{"compound": "Ga13Pb2Al10N25", "space_group": "P1", "system": "middle pair", "method": "HSE06 hybrid DFT", "theoretical largest spacing between adjacent energy levels near the Fermi level [eV]": 2.168, "theoretical HOMO-LUMO gap [eV]": 0.957, "pair association energy (negative favors association) [eV]": -0.177}
{"compound": "Zr3Co2Au", "space_group": "P4/mmm", "method": "DFT (PBEsol)", "largest local magnetic moment (spin contribution) [μ_B]": 0.000, "spin polarisation of the electronic states near the Fermi level [%]": 7.64}
{"compound": "CoCN2", "space_group": "P63/mmc", "system": "neutral missing carbon atom, 32-atom host supercell", "method": "r2SCAN meta-GGA", "average outward movement of the atoms coordinating the defect site [Å]": 0.212, "greatest distance moved by any host atom [Å]": 0.212}
{"compound": "cubic K2MnF6", "system": "cesium atom occupying a potassium lattice site, 1 out of 8", "method": "GW (G₀W₀@HSE06)", "theoretical largest spacing between adjacent energy levels near the Fermi level [eV]": 8.400, "theoretical HOMO-LUMO gap [eV]": 8.400}
{"compound": "SrSn2As2", "space_group": "R-3m", "system": "(11-20) face, 8.4-Å-thick slab", "method": "HISS+SOC", "conduction band minimum below the vacuum level [eV]": 3.52}
{"compound": "SnSb2Te4", "space_group": "R-3m", "system": "hafnium atom occupying an antimony lattice site, 1 out of 8", "method": "rMS-RPBEl", "theoretical largest spacing between adjacent energy levels near the Fermi level [eV]": 0.531, "theoretical HOMO-LUMO gap [eV]": 0.000}
{"compound": "ScFe6Ge4", "space_group": "R-3m", "system": "(0001) face, 19.6-Å-thick slab", "method": "r²SCAN+rVV10", "remark": "not the ground state", "E_vac − E_F [eV]": 5.21}
{"compound": "SnPbGe4Si10", "space_group": "Amm2", "method": "optB88-vdW", "directional harmonic mean hole mass ⟨1/m_h*⟩⁻¹ [m_e]": 0.116, "median of the optical transition energies [eV]": 3.134, "excess enthalpy over a mechanical mixture of I-42m SnGe2Si5 and I-42m PbGe2Si5 [meV/atom]": 0.604}
{"compound": "GaAl3PAs3", "space_group": "P3m1", "system": "Ge substituting for P, 1 in 4", "method": "MACE-MPA-0 (machine-learned potential)", "substitution energy E_sub [eV]": 1.60}
{"compound": "Ag3GaAl2", "space_group": "Pmmn", "system": "neutral missing aluminum atom, 24-atom host supercell", "method": "DFT (PBEsol)", "N(E) within ~0.4 eV of E_F [states/eV per atom]": 0.285}
{"compound": "Nb2WSi2", "space_group": "P4/mbm", "method": "HSE12s", "N(E) within ~0.2 eV of E_F [states/eV per atom]": 0.434}
{"compound": "LuScO2", "space_group": "R-3m", "system": "(11-20) face, 3.5-Å-thick slab", "method": "MS-B86bl", "E_vac − E_F [eV]": 2.41}
{"compound": "AgSbS2", "space_group": "P2/c", "system": "(010) face, 11.4-Å-thick slab", "method": "DFT-LDA", "conduction band minimum below the vacuum level [eV]": 4.10}
{"compound": "Sr2NiZn2P3", "space_group": "P63/mmc", "system": "zirconium atom occupying a strontium lattice site, 1 out of 12", "method": "DFT (PBEsol)", "N(E) within ~0.4 eV of E_F [states/eV per atom]": 0.266}
{"compound": "Be3Se2S", "space_group": "C2/m", "method": "DFT-LDA", "heat of formation [eV/atom]": -0.83}
{"compound": "CuTi2Te4", "space_group": "I41/amd", "system": "indium atom occupying a copper lattice site, 1 out of 4", "method": "HISS", "total spin moment per cell [μ_B]": 7.425, "largest local magnetic moment (spin contribution) [μ_B]": 0.979}
{"compound": "2H-TaSe2", "space_group": "P63/mmc", "system": "arsenic atom occupying a tantalum lattice site, 1 out of 8", "method": "SCAN+rVV10", "N(E) within ~0.4 eV of E_F [states/eV per atom]": 0.543}
{"compound": "HgZn4S2Te3", "space_group": "R3m", "system": "(11-20) face, 6.2-Å-thick slab", "method": "r²SCAN+rVV10", "theoretical lowest direct bandgap [eV]": 1.923}
{"compound": "Nb4W3", "space_group": "Cm", "system": "(010) face, 4.8-Å-thick slab", "method": "HSE06 hybrid DFT", "E_vac − E_F [eV]": 3.57}
{"compound": "Fe7Rh", "space_group": "Im-3m", "system": "Co substituting for Rh, 1 in 4", "method": "DFT (PBEsol)", "N(E) within ~0.4 eV of E_F [states/eV per atom]": 0.874, "spin polarisation of the electronic states near the Fermi level [%]": 19.42, "total spin moment per cell [μ_B]": 71.28, "largest local magnetic moment (spin contribution) [μ_B]": 2.503}
{"compound": "MgI2", "space_group": "R-3m", "method": "rVV10", "directional harmonic mean hole mass ⟨1/m_h*⟩⁻¹ [m_e]": 0.602}
{"compound": "VMoTaO6", "space_group": "P-421m", "system": "(100) surface, 9.5 Å film", "method": "r2SCAN meta-GGA", "mean nearest-neighbour (NN) spacing [Å]": 1.889, "separation of the film's two opposite outermost atomic planes [Å]": 9.759, "closest atom–atom distance [Å]": 1.790}
{"compound": "Sn3GeSi2", "space_group": "Cm", "method": "HSE06 hybrid DFT", "remark": "doubtful", "theoretical lowest direct bandgap [eV]": 0.253}
{"compound": "thortveitite-type Sc2Ge2O7", "space_group": "C2/m", "system": "tin atom occupying a scandium lattice site, 1 out of 6", "method": "HSE06 hybrid DFT", "substitution energy E_sub [eV]": 7.08}
{"compound": "Pu2Pt2In", "space_group": "P4/mbm", "system": "(100) face, 11.3-Å-thick slab", "method": "DFT (PBEsol)", "remark": "not the ground state", "N(E) within ~0.2 eV of E_F [states/eV per atom]": 3.319, "spin polarisation of the electronic states near the Fermi level [%]": 82.85, "largest local magnetic moment (spin contribution) [μ_B]": 5.030}
{"compound": "In3Al5N6P2", "space_group": "P3m1", "system": "neutral indium self-interstitial, vs. pure elements, 64 atoms/cell", "method": "HSE06 hybrid DFT", "remark": "doubtful: it includes the strain energy of another functional's geometry", "defect formation enthalpy ΔH_f [eV]": 4.93}
{"compound": "Zr3Ir2PdAl3", "system": "(10-10) slab, film thickness ~12 Å, plane indexed on the ordered lattice, Hf replacing the outermost Zr atoms", "method": "DFT (PBEsol)", "E_vac − E_F [eV]": 4.21}
{"compound": "V4InGaC2", "space_group": "P-6m2", "system": "(11-20) surface, 4.4 Å film", "method": "DFT (PBEsol)", "surface energy σ [J/m^2]": 2.57}
{"compound": "Ti4Ta4C7N", "space_group": "Fdd2", "system": "long dopant–dopant distance", "method": "r²SCAN+SOC", "N(E) within ~0.4 eV of E_F [states/eV per atom]": 0.284}
{"compound": "ZrPtSSe3", "space_group": "Cm", "method": "r²SCAN+D3(BJ)", "electron band mass [m_e]": 0.44}
{"compound": "Cu3Au-type Ni3Sn", "system": "zirconium atom occupying a nickel lattice site, 1 out of 24", "method": "HSE06 hybrid DFT", "N(E) within ~0.4 eV of E_F [states/eV per atom]": 0.376}
{"compound": "BaAsF", "space_group": "Cmcm", "system": "(001) face, 4.3-Å-thick slab", "method": "DFT (PBEsol)", "N(E) within ~0.2 eV of E_F [states/eV per atom]": 0.952}